When trigonal CaAl2SiSn in No. 156 is calculated with r²SCAN, the resistivity from phonons at 300 K (in the basal plane) is 50.90 μΩ cm, the resistivity from phonons at 300 K (along c) is 207.0 μΩ cm, the electron-phonon coupling constant λ is 0.286 and the electrons' mean free path at 300 K is 8.597 nm.
When hexagonal VMo3N4 in No. 187 (under +1.2% shear between [0001] and [1-100]) is calculated with HSE06, the calculated band gap is 0.00 eV.